Calculated properties

* In3Se2S (space group P3m1): PBEsol+D3 calculated band-gap energy 0.5 eV
* tetragonal Hf5RhIr4 (space group No. 123): PBEsol+DMFT largest screened d-shell local moment in the paramagnetic phase 0.079 μ_B, maximum short-time (τ = 0) d-shell moment 1.226 μ_B, mass enhancement m*/m 1.013
* tetragonal ordered Mg0.5Zn0.5O (space group No. 122), -0.75% equibiaxial strain in (001): r²SCAN-L electron band mass 0.30 m₀
* tetragonal Ba3SrNi2Bi2O12 (space group No. 115): DFT (PBEsol) cell volume per atom 13 Å^3/atom
* monoclinic ordered MoTe1.75Se0.25 (space group No. 8), -1.2% equibiaxial strain in (100): r²SCAN+rVV10 distance from tellurium to the furthest atom in its first coordination sphere 2.725 Å, strain perpendicular to the (100) plane 0.651 %
* monoclinic Ca2Pd6Ga (space group No. 12), under uniaxial strain of +2% in the [100] direction: DFT (r2SCAN) distance from palladium to the furthest atom in its first coordination sphere 3.222 Å, average strain perpendicular to the loading direction -0.670 %
* Ga4AlBAs6 (space group P3m1): rev-vdW-DF2 (remark: doubtful: it includes the strain energy of another functional's geometry) E_f -0.2 eV/atom
* Ca2InSbO6 (space group R3): DFT (PBEsol) single-crystal elastic constant C13 92.30 GPa, single-crystal elastic constant C33 169.9 GPa, single-crystal elastic constant C44 64.14 GPa, Poisson's ratio from the Hill-averaged bulk and shear moduli 0.305, polycrystalline longitudinal sound velocity 6.491 km s⁻¹, shear sound speed (polycrystalline) 3.438 km s⁻¹
* trigonal Mg4Sn2STe5 (space group No. 156): DFT-LDA electronic density of states near the Fermi level (within about 0.4 eV) 0.074 states/eV per atom
* tetragonal NiAu3In (space group No. 107), -1% equibiaxial strain in (100): AM05 electronic density of states near the Fermi level (within about 0.2 eV) 0.571 states/eV per atom
* orthorhombic Mn3Co4Al (space group No. 65), Cmmm ordering, 42% unlike pairs: PET-OMat-S (machine-learned potential) E_f -0.2 eV/atom
* rhombohedral CoNi3GeSi3 (space group No. 146): SevenNet-l3i5 (machine-learned potential) E_f -0.4 eV/atom
* orthorhombic KAsNb2O6 (space group No. 38), at a pressure of 6 GPa: DFT (r2SCAN) cell volume per atom 13 Å^3/atom
* L21 TiFe2Si: hybrid DFT (HSE06) cell volume per atom 11 Å^3/atom
* tetragonal CaAg6Ge2 (space group No. 123), +1% equibiaxial strain in (001): HSE12s calculated band-gap energy 0.0 eV
* orthorhombic V3Al (space group No. 63): PET-OMAD-S (machine-learned potential) ΔE relative to P63/mmc -60.91 meV per atom
* NaLiSnTeO6 (space group R3): WC electron band mass 0.44 m₀
* MnMo5 (space group Cmmm): r²SCAN+rVV10 (remark: not the ground state) total magnetic moment per atom 0.4 Bohr magnetons per atom
* CoRhNi10 (space group I4/mmm), +1.5% shear strain between [001] and [110]: DFT (PBEsol) electronic density of states near the Fermi level (within about 0.4 eV) 1.429 states/eV per atom, spin polarization near the Fermi level -56.93 %, largest atomic spin magnetic moment 1.752 μ_B, E(ε) − E(0) 1.169 meV per atom, shear component of the stress tensor 2.325 GPa
* tetragonal Ag2NiAu (space group No. 123): DFT (PBEsol) cell volume per atom 15 Å^3/atom
* tetragonal La2Zn5Al3 (space group No. 115), at a pressure of 3 GPa: optB88-vdW (remark: doubtful) electronic density of states near the Fermi level (within about 0.2 eV) 0.396 states/eV per atom
* tetragonal TiCu2Ga5 (space group No. 139), -0.5% equibiaxial strain in (001): DFT (r2SCAN) electronic density of states near the Fermi level (within about 0.2 eV) 0.261 states/eV per atom, E(ε) − E(0) 0.345 meV per atom, average in-plane normal stress (+ tensile, − compressive) -0.831 GPa
* CaLaIrZn (space group Amm2), -0.75% uniaxial strain along [001]: PET-OMat-S (machine-learned potential) E(ε) − E(0) 0.224 meV per atom, σ (uniaxial, tension positive) -0.395 GPa
* tetragonal InAl4As4Sb (space group No. 119), +0.8% equibiaxial strain in (001): MACE-MPA-0 (machine-learned potential) cell volume per atom 26 Å^3/atom